an N dangling bond (backed by three Ga) near the interface of Si3N4 on the polar faces of GaN, 1.1 Å into the GaN from interface 2, the N face, (000-1), of GaN against Si3N4 | DFT-r2SCAN (remark: one site in one model; shallow levels aren't counted) | equilibrium charge state with E_F = E_VBM of GaN: 0.00 e | stable charge q at the GaN conduction-band edge Fermi level position: -1 e
oxygen vacancy near the Al₂O₃/GaN(0001) interface, a-Al₂O₃/GaN(0001̄) N-face, interface 2, 1.1 Å into the a-Al₂O₃, site bonded to 3 Al | TASK (remark: one site in one model; shallow levels aren't counted; a nearby site is lower; a lower state of another sort isn't counted; the defect moves or rebonds away from this site; a lower structure may be missing) | equilibrium charge state with E_F = E_VBM of GaN: 2 e | stable charge q at the GaN conduction-band edge Fermi level position: 0.00 e
N vacancy near the heterointerface of Al₀.₂₅Ga₀.₇₅N grown pseudomorphically on GaN(0001), interface 2: N-polar GaN(0001̄) against Al₀.₂₅Ga₀.₇₅N, site 3.6 Å into GaN with 4 Ga neighbours | DFT-HSE06 (remark: one site in one model; shallow levels aren't counted) | equilibrium charge state with E_F = E_VBM of GaN: 3 e | stable charge q at the GaN conduction-band edge Fermi level position: -1 e
O vacancy near the interface of SiO₂ on the polar faces of GaN, 1.8 Å into the amorphous SiO2 from interface 2, the N face, (000-1), of GaN against SiO2, at a site bonded to 1 Ga + 1 Si | TASK (remark: one site in one model; shallow levels aren't counted; the defect moves or rebonds away from this site) | equilibrium charge state with E_F = E_VBM of GaN: 2 e | stable charge q at the GaN conduction-band edge Fermi level position: 0.00 e